DFT results

Crystal & Case & Method & Remark & Result \\
\hline
1,3-dimethylimidazol-2-ylidene adsorbed on TiN(111), with a full layer of O in the places of the next N & coverage 1.08 per nm², intact & rev-vdW-DF2 & not checked against measurements; an idealized termination; a bond of the surface opens & adsorption energy (negative if bound) -1.70 eV \\
CH$_3$NH$_2$ adsorbed on the Al/Ir termination of IrAl(110) & - & RPBE//rev-vdW-DF2 & the same calculation in rev-vdW-DF2 missed its lab check & adsorption energy E$_{ads}$ (negative = bound) -0.51 eV; formation energy referenced to gas-phase CH$_4$, NH$_3$ and H$_2$ 0.65 eV \\
SiBr2 adsorbed on Si-terminated C49-TiSi2(021) (axes a < c < b) & - & rev-vdW-DF2 & this method missed its lab check; some starts fell apart, so it may be short-lived & adsorption energy E$_{ads}$ (negative = bound) -2.17 eV; formation energy referenced to gas-phase HBr, SiH$_4$ and H$_2$ -2.39 eV \\
SiF$_4$ adsorbate on a dried a-SiO$_2$ slab with strained, exposed Si and 1.4 free OH groups/nm² & coverage 0.69 per nm², intact & rev-vdW-DF2//r2SCAN+rVV10 & the same calculation in r2SCAN+rVV10 missed its lab check; one small patch, and a learned potential made the glass; the surface is metastable, as it has a lower form; at best metastable, as a reacted form is lower in r2SCAN+rVV10 & adsorption energy (negative if bound) -0.35 eV \\
SiH3NMe2 adsorbate on the bare Cu(111) surface & coverage 1.14 per nm², intact & r2SCAN+rVV10 & this method missed its lab check & adsorption energy (negative if bound) -1.26 eV \\
atomic Cl adsorbed on AlN(10-10), with one F on each top Al and one H on each top N & coverage 1.08 per nm² & ωB97M-V//r2SCAN+rVV10 & not checked against measurements & adsorption energy (negative if bound) -0.26 eV; adsorption energy with respect to 1/2 Cl$_2$(g) 0.99 eV \\
Nb(NMe2)5 adsorbed on hydroxylated α-Al2O3(0001), with 15.3 bridging OH per nm² & coverage 0.73 per nm², intact & HSE06-D3//r2SCAN+rVV10 & not checked against measurements & adsorption energy (negative if bound) -1.02 eV \\
Mo(110) with adsorbed MoOCl$_4$ & - & rev-vdW-DF2 & this method missed its lab check; some starts fell apart, so it may be short-lived & adsorption energy E$_{ads}$ (negative = bound) -6.07 eV; E$_f$ (vs. Mo(s), HCl(g), H$_2$O(g), H$_2$(g)) -6.87 eV \\
(CH3)2AlCl adsorbed on unterminated Ru(10$\bar{1}$0) & coverage 1.09 per nm², intact & rev-vdW-DF2 & the same calculation in r2SCAN+rVV10 missed its lab check; counts from the monomer, though the vapour can be largely dimers; at best metastable, as a reacted form is lower in r2SCAN+rVV10 & adsorption energy (negative if bound) -2.66 eV \\
SiO surface species on tetragonal MoSi$_2$(110) with Mo and Si in the outermost layer & - & RPBE//rev-vdW-DF2 & the same calculation in rev-vdW-DF2 missed its lab check & adsorption energy E$_{ads}$ (negative = bound) -1.72 eV; formation energy referenced to gas-phase H$_2$O, SiH$_4$ and H$_2$ -0.36 eV \\
CH$_4$ adsorption on clean P6_3mc ZnO(10$\bar{1}$0) & coverage 0.75 per nm², intact & r2SCAN+rVV10 & - & adsorption energy (negative if bound) -0.32 eV \\
W(CO)6 adsorbed on β-Si3N4(0001) with 6.0 OH and 6.0 NH per nm² & coverage 0.67 per nm², intact & r2SCAN+rVV10 & not checked against measurements; the surface is metastable, as it has a lower form & adsorption energy (negative if bound) -0.66 eV \\
trimethyl(pyrrolidino)silane adsorbed on Si(100)-(2×1), with one H on each dimer atom & coverage 0.85 per nm², intact & ωB97M-V//r2SCAN+rVV10 & not checked against measurements & adsorption energy (negative if bound) -0.60 eV \\
Al(C$_2$H$_5$)Cl$_2$(ads) on Al-terminated CuAl$_2$(001), θ phase & - & optB88-vdW//rev-vdW-DF2 & the same calculation in rev-vdW-DF2 missed its lab check & adsorption energy E$_{ads}$ (negative = bound) -1.77 eV; E$_f$ (vs. Al(s), CH$_4$(g), HCl(g), H$_2$(g)) -2.78 eV \\
MeNH2 adsorbed on bare W(110) & coverage 0.88 per nm², intact & RPBE & the same calculation in r2SCAN+rVV10 missed its lab check & adsorption energy (negative if bound) -0.79 eV \\
SiH$_3$Cl on Ni/Si-terminated NiSi(111) in the presence of preadsorbed silicon (2.6 × 10¹⁴ atoms/cm²) & 1.16 nm² cell & RPBE//rev-vdW-DF2 & the same calculation in rev-vdW-DF2 missed its lab check on clean surfaces & adsorption energy E$_{ads}$ (negative = bound) 0.16 eV; change in adsorbate binding energy from the clean surface (positive = weakened, negative = strengthened) -0.02 eV \\
XeF$_2$ on the chlorinated monoclinic HfO$_2$($\bar{1}$11) slab, terminal Cl at 2.3 nm⁻² and bridging Cl at 6.9 nm⁻² & coverage 0.76 per nm², intact & RPBE-D3//r2SCAN+rVV10 & not checked against measurements; at best metastable, as a reacted form is lower in r2SCAN+rVV10 & adsorption energy (negative if bound) -0.24 eV \\
MeCHO adsorbed on hydroxylated monoclinic ZrO2(-111), with 4.5 bridging OH per nm² & coverage 0.75 per nm², intact & rev-vdW-DF2//r2SCAN+rVV10 & not checked against measurements; a bond of the surface opens & adsorption energy (negative if bound) -1.16 eV \\
adsorbed SiF$_2$I$_2$ on the Ru/Si-terminated (110) surface of CsCl-type RuSi & - & r2SCAN+rVV10//rev-vdW-DF2 & the same calculation in rev-vdW-DF2 missed its lab check; an adsorbed state has a lower form, perhaps behind a barrier & adsorption energy E$_{ads}$ (negative = bound) -0.96 eV; formation energy ΔE$_f$ with respect to gaseous HF, SiH$_4$, HI and H$_2$ -4.95 eV \\
(CH$_3$)$_3$CNH$_2$ adsorbed on Si-terminated t-WSi$_2$(112) & - & RPBE//rev-vdW-DF2 & the same calculation in rev-vdW-DF2 missed its lab check & adsorption energy E$_{ads}$ (negative = bound) -0.57 eV; formation energy referenced to gas-phase CH$_4$, NH$_3$ and H$_2$ 2.76 eV \\
AlCl₃ adsorbed on a freestanding MoS₂ monolayer with one S vacancy per 16 top-layer S sites & coverage 0.72 per nm², intact & r2SCAN+rVV10 & not checked against measurements; counts from the monomer, though the vapour can be largely dimers & adsorption energy (negative if bound) -0.86 eV \\
N$_2$H$_4$ adsorbed on hydroxylated rutile SnO$_2$(110), with 4.7 terminal OH and 4.7 bridging OH per nm² & coverage 0.78 per nm², intact & ωB97M-V//r2SCAN+rVV10 & not checked against measurements; depends on the slab's thickness & adsorption energy (negative if bound) -0.60 eV \\
NiCl$_2$ on Ni-terminated δ-Ni$_2$Si(100), axes b < a < c & - & optB88-vdW//rev-vdW-DF2 & the same calculation in rev-vdW-DF2 missed its lab check & adsorption energy E$_{ads}$ (negative = bound) -3.79 eV; formation energy (reference species: Ni(s), HCl(g), H$_2$(g)) -2.52 eV \\
Rh(111) with adsorbed CH$_3$F & - & optB88-vdW//rev-vdW-DF2 & the same calculation in rev-vdW-DF2 missed its lab check & adsorption energy E$_{ads}$ (negative = bound) -0.30 eV; formation energy referenced to gas-phase CH$_4$, HF and H$_2$ 0.77 eV \\